First-principles data

crystal	symmetry	functional	electron DOS effective mass [mₑ]	conduction band effective density of states N<sub>c</sub> at 300 K [cm⁻³]	energy separation to the next conduction band [eV]	hole mass [mₑ]	valence-band density-of-states effective mass [mₑ]	effective density of states in the valence band at 300 K [cm⁻³]
rhombohedral BiFrS<sub>2</sub>	No. 166	r²SCAN+rVV10	0.34	4.9e+18	1.46	0.98	4.2	2.2e+20
orthorhombic Al<sub>2</sub>SrSiO<sub>3</sub>N<sub>2</sub>	No. 19	r²SCAN	0.40	6.3e+18	1.30	6.2	6.4	4.1e+20